Calculated properties

r²SCAN+rVV10 run on one N2 molecule on free-standing monolayer h-BN with a ten-atom hole (two fused rings) whose 8 rim atoms each carry one H, the relaxed defect's two sides differ, and one is called the upper, in its physisorption well on the upper side on the way in finished: height of its centre of mass above the sheet's mid-plane = 2.29 Å, centre-of-mass distance from the centre of the defect measured parallel to the sheet = 0.56 Å, acute inclination of the molecular axis to the sheet normal = 13 degrees, net molecular charge (Bader) = -0.01 e, closest N(molecule)···H(sheet) contact = 2.70 Å, minimum distance between any N atom of the molecule and any N atom of the sheet = 3.31 Å